According to DFT (r2SCAN), Ag1 Cl6 In1 Rb2 [#225] (on the lattice of Rb2AgGaCl6) has a lowest Γ-point phonon frequency excluding acoustic modes (imaginary reported as negative) of -53.22 cm-1, an orientationally averaged electronic relative permittivity ε$_r$,∞ of 3.417, an isotropically averaged refractive index n(λ → ∞) of 1.849 and a double refraction (n$_e$ − n$_o$) of 0.000.
At the TPSS level, CsBaBr3 [I4/mcm] shows a calculated minimum direct energy gap of 4.749 eV.
At the DFT (PBEsol) level, CdZn5S4Se2 [P3m1] shows a conduction-band effective mass of 0.13 m_0.
According to r2SCAN+D4, BaSrO4 [Cmmm] (remark: without LO-TO splitting) has a maximum zone-center phonon frequency (no LO-TO splitting) of 931 cm-1.